Formula, Case, Theory, Remark, Result
uncharged 180° domain wall in an NbOI2-type monolayer of NbOI2, "at +2% strain along the metal-oxygen chain axis with the other axis held, started between two pairs of chains, two walls per 2 cells", DFT (PBEsol), "not checked against measurements; the wall may be at a saddle, and functionals differ widely", wall energy (negative if stripes are preferred) 0.07 meV/Å; peak polar displacement between the walls as a share of the uniform layer's 0.99
uncharged 180° domain wall in an NbOI2-type monolayer of NbOBr2, "at +2% strain along the metal-oxygen chain axis with the other axis held, started between two pairs of chains, two walls per 2 cells", DFT (PBEsol), "not checked against measurements; the wall may be at a saddle, and functionals differ widely", wall energy (negative if stripes are preferred) 0.63 meV/Å; peak polar displacement between the walls as a share of the uniform layer's 0.99
uncharged 180° domain wall in an NbOI2-type monolayer of NbOCl2, "started within a pair of chains, two walls per 2 cells", DFT-LDA, "not checked against measurements; the wall may be at a saddle, and functionals differ widely", wall energy (negative if stripes are preferred) 0.36 meV/Å; peak polar displacement between the walls as a share of the uniform layer's 0.86
an uncharged 180° domain wall in a CuInP2S6-type monolayer of CuInP2S6, "at +2% biaxial strain, started between two rows of mobile ions, two walls per 2 cells", DFT (PBEsol), "not checked against measurements; the wall may be at a saddle, and functionals differ widely", wall energy (negative if stripes are preferred) -8.65 meV/Å; peak polar displacement between the walls as a share of the uniform layer's 1.03
uncharged 180° domain wall in an SnS-type monolayer of SnS, "at +2% strain along the armchair axis with the other axis held, started on a row with an upper metal, two walls per 6 cells", r2SCAN+rVV10, "not checked against measurements; the wall may be at a saddle, and functionals differ widely", wall energy (negative if stripes are preferred) 71.40 meV/Å; peak polar displacement between the walls as a share of the uniform layer's 1
uncharged 180° domain wall in a CuInP2S6-type monolayer of CuInP2Se6, "started between two rows of mobile ions, two walls per 4 cells", DFT (PBEsol), "not checked against measurements; the wall may be at a saddle, and functionals differ widely", wall energy (negative if stripes are preferred) -11.65 meV/Å; wall width (from the steepest gradient between rows) 7.0 Å; peak polar displacement between the walls as a share of the uniform layer's 1.06
uncharged 180° domain wall in an SnS-type monolayer of GeSe, "started on a row with an upper metal, two walls per 6 cells", r2SCAN+rVV10, "not checked against measurements; the wall may be at a saddle, and functionals differ widely", wall energy (negative if stripes are preferred) 178.65 meV/Å; peak polar displacement between the walls as a share of the uniform layer's 1.05
an uncharged 180° domain wall in an SnS-type monolayer of SnSe, "at -2% strain along the armchair axis with the other axis held, started between two rows, two walls per 6 cells", r2SCAN+rVV10, "not checked against measurements; the wall may be at a saddle, and functionals differ widely", wall energy (negative if stripes are preferred) 27.96 meV/Å; peak polar displacement between the walls as a share of the uniform layer's 0.43
uncharged 180° domain wall in an SnS-type monolayer of SnTe, "at +4% strain along the armchair axis with the other axis held, started on a row with an upper metal, two walls per 10 cells", r2SCAN+rVV10, "not checked against measurements; the wall may be at a saddle, and functionals differ widely", wall energy (negative if stripes are preferred) 46.20 meV/Å; wall width (from the steepest gradient between rows) 9.2 Å; peak polar displacement between the walls as a share of the uniform layer's 0.98
uncharged 180° domain wall in an SnS-type monolayer of GeS, "started between two rows, two walls per 6 cells", r2SCAN+rVV10, "not checked against measurements; the wall may be at a saddle, and functionals differ widely", wall energy (negative if stripes are preferred) 176.70 meV/Å; peak polar displacement between the walls as a share of the uniform layer's 1.04